First-principles data

Crystal	Space group	Case	Functional	Remark	Result	measured
Ni	Fm-3m	(301) surface, unreconstructed, vicinal to (100)	PBEsol	not checked against measurements	workfunction 4.7 eV	Ni (Fm-3m): work function = 5.04 eV
Cu	Fm-3m, cubic	cleavage fracture on a (111) plane decorated with Al_Cu substitutional defects, Al sheet density 18.09 nm⁻² (1 per primitive in-plane cell), no net charge, cleaved between atomic layers 2.06 Å apart, then relaxed with Al on the surface	r²SCAN	-	workfunction (of the face with Al) 4.0 eV	-
Pt	Fm-3m, cubic	(553) surface plane, miscut from (111), without reconstruction	r2SCAN+rVV10 on rescaled PBEsol geometries	not checked against measurements	workfunction 5.6 eV	Pt (fcc (A1), Fm-3m): work function = 5.3 eV (thermionic)
WSi2	-	(4 3 -1) surface, C11b structure, unreconstructed, vicinal to (110), second lowest-energy edge termination in PBEsol at midway chemical potentials, whose least coordinated atom is Si with 5 neighbours, with 1 more Si atom per period than the crystal and its terraces would have	RPBE on rescaled PBEsol geometries	not checked against measurements	workfunction 4.5 eV	-